formula & symmetry & functional & remark & energy difference ΔE with respect to the Ima2 phase [meV atom⁻¹] \\
\hline
SiO$_{2}$ & P6$_{2}$22, hexagonal & DFT-PBE & doubtful: it includes the strain energy of another functional's geometry & 5.49 \\